Simulation summary

AgAu3Sn3 (R-3, #148) / PET-OMat-S (machine-learned potential) / elastic constant C44: 7.24 GPa / Poisson's ratio (Hill average): 0.413 / longitudinal speed of sound in a polycrystal: 2.522 km/s / transverse speed of sound in a polycrystal: 0.970 km/s / elastic Debye temperature: 112.7 K
NbPo2H (R3m), sheet, 2 layers / rVV10 / cleavage energy: 0.5 J/m2
Y2PdAg (Fm-3m) / LDA / density of states within about 0.4 eV of the Fermi level: 0.742 states/eV per atom
Ti7Co3 (P63mc) / mBEEF / density of states within about 0.4 eV of the Fermi level: 1.193 states/eV per atom
Al8CaY3 (R3m, #160) / LDA / density of states within about 0.4 eV of the Fermi level: 0.543 states/eV per atom
AuCa8Pt5 (I-4, #82), neutral missing Ca atom (site 1 of 2), supercell size: 28 atoms / r2SCAN / largest shift of a host atom: 1.026 Å
Al2GaRhSc3Sn2, (010) slab, film thickness ca. 12 Å, Miller–Bravais indices {10-10} in the hexagonal parent, Mg substitution at the outermost Sc positions / PBEsol / mean distance to the nearest neighbour: 2.669 Å / height between the outermost atoms: 10.58 Å / distance from a replaced site to the nearest atom of the rest of the film: 2.613 Å
CuMnNaSe2 (Cm, #8) / r2SCAN+rVV10 / largest spin moment on one atom: 4.264 μB
MoReS3Se (P2/m, #10), ultrathin sheet, thickness 1 layer / r2SCAN+D3(BJ) / mean distance to the nearest neighbour: 2.400 Å / height between the outermost atoms: 3.263 Å / lattice constant a: 3.157 Å / lattice constant b: 5.611 Å
Mn6FeGaN2 (Fm-3m), O substituting for N, 1 in 8 / HISS / net spin moment of the cell: 100.2 μB / largest spin moment on one atom: 3.637 μB
(11-20)-oriented GeSn4Te5 surface (R-3m, #166), thickness t = 8.8 Å / PET-MAD-S 1.6 (machine-learned potential) / surface energy: 0.2 J/m2
(100)-oriented AgAl2Ti surface (I-4m2, #119), thickness t = 3.9 Å / PBEsol+DMFT / largest lasting moment of a d shell in the paramagnet: 1.124 μB / largest instantaneous moment of a d shell: 1.957 μB / mass enhancement of the quasiparticles: 1.889
(11-20)-oriented Cd4S5Zn surface (R3m, #160), thickness t = 8.1 Å / Stillinger-Weber (force field) / surface energy: 0.9 J/m2
(100)-oriented AlIn2N4Sc surface (I-4, #82), thickness t = 4.8 Å / r2SCAN / mean distance to the nearest neighbour: 1.936 Å / distance between the film's outermost nuclei: 2.836 Å / shortest distance between two atoms: 1.815 Å
ScZn2 (P6_3/mmc, #194), In-on-Zn substitution (6-fold site), 1 out of 24 / SevenNet-l3i5 (machine-learned potential) / substitution energy: 0.0 eV
Hf5N6Nb (P-6m2, #187), O-on-N substitution (site 3 of 3), 1 out of 24 / HSEsol / density of states within about 0.4 eV of the Fermi level: 0.209 states/eV per atom